Computed values

According to DFT (r2SCAN), an interstitially incorporated O2 molecule in amorphous indium-gallium oxide (In:Ga molar ratio of 1:2) (charge -1, as a superoxide ion, with O bonded to In at 2.35 Å, and O bonded to Ga at 2.05 Å, Ga at 2.10 Å) (remark: a learned potential made the glass) has a length of the O-O bond of 1.318 angstrom, a harmonic frequency of the defect's highest localized mode with the host clamped of 1176 1/cm and a ⟨q_Bader⟩ of those O atoms of -0.40 e.